First-principles data

Al<sub>3</sub>RuSn<sub>2</sub>Y<sub>3</sub> in No. 189 / DFT-r2SCAN / main component V<sub>zz</sub> of the EFG tensor at Y 2.80 ×10²¹ V/m² / asymmetry parameter of the electric field gradient at Y 0.59 / main component V<sub>zz</sub> of the EFG tensor at Ru 0.08 ×10²¹ V/m² / asymmetry parameter of the electric field gradient at Ru 0.00 / Ru quadrupolar coupling constant C<sub>Q</sub> (absolute value) 0.936 MHz / position of the highest-frequency peak in the ruthenium NQR spectrum 0.281 MHz
C11H14ClNO in P-1 / r2SCAN+rVV10 / main component V<sub>zz</sub> of the EFG tensor at O -14.5 ×10²¹ V/m² / asymmetry parameter of the electric field gradient at O 0.42 / O quadrupolar coupling constant C<sub>Q</sub> (absolute value) 8.97 MHz / position of the highest-frequency peak in the oxygen NQR spectrum 2.61 MHz / main component V<sub>zz</sub> of the EFG tensor at N -7.33 ×10²¹ V/m² / asymmetry parameter of the electric field gradient at N 0.26
Ce<sub>3</sub>HfRb<sub>4</sub>Se<sub>8</sub> in No. 166 / r2SCAN+rVV10 / main component V<sub>zz</sub> of the EFG tensor at Hf -4.24 ×10²¹ V/m² / asymmetry parameter of the electric field gradient at Hf 0.00 / Hf quadrupolar coupling constant C<sub>Q</sub> (absolute value) 346 MHz / position of the highest-frequency peak in the hafnium NQR spectrum 74.1 MHz
CsPdS in No. 12 / r2SCAN+rVV10 / main component V<sub>zz</sub> of the EFG tensor at Cs -5.25 ×10²¹ V/m² / asymmetry parameter of the electric field gradient at Cs 0.71 / Cs quadrupolar coupling constant C<sub>Q</sub> (absolute value) 0.435 MHz / position of the highest-frequency peak in the cesium NQR spectrum 0.088 MHz / main component V<sub>zz</sub> of the EFG tensor at S -12.5 ×10²¹ V/m² / asymmetry parameter of the electric field gradient at S 0.11
AlIrNbNi in No. 119 / DFT-r2SCAN / main component V<sub>zz</sub> of the EFG tensor at Nb 3.26 ×10²¹ V/m² / asymmetry parameter of the electric field gradient at Nb 0.00 / Nb quadrupolar coupling constant C<sub>Q</sub> (absolute value) 25.2 MHz / position of the highest-frequency peak in the niobium NQR spectrum 4.20 MHz / main component V<sub>zz</sub> of the EFG tensor at Ni -7.01 ×10²¹ V/m² / asymmetry parameter of the electric field gradient at Ni 0.00
Ag<sub>2</sub>EuSi<sub>2</sub> in No. 139 / DFT-r2SCAN / main component V<sub>zz</sub> of the EFG tensor at Si 0.24 ×10²¹ V/m² / asymmetry parameter of the electric field gradient at Si 0.18
LaMg<sub>5</sub>Rh<sub>2</sub> in No. 71 / DFT-r2SCAN / main component V<sub>zz</sub> of the EFG tensor at La 9.42 ×10²¹ V/m² / asymmetry parameter of the electric field gradient at La 0.28 / La quadrupolar coupling constant C<sub>Q</sub> (absolute value) 46.9 MHz / position of the highest-frequency peak in the lanthanum NQR spectrum 9.97 MHz / main component V<sub>zz</sub> of the EFG tensor at Rh -4.72 ×10²¹ V/m² / asymmetry parameter of the electric field gradient at Rh 0.33
La<sub>2</sub>Rh<sub>3</sub>Si<sub>4</sub>Zn in No. 115 / DFT-r2SCAN / main component V<sub>zz</sub> of the EFG tensor at La 6.62 ×10²¹ V/m² / asymmetry parameter of the electric field gradient at La 0.66 / La quadrupolar coupling constant C<sub>Q</sub> (absolute value) 33.0 MHz / position of the highest-frequency peak in the lanthanum NQR spectrum 6.74 MHz / main component V<sub>zz</sub> of the EFG tensor at Zn -1.47 ×10²¹ V/m² / asymmetry parameter of the electric field gradient at Zn 0.00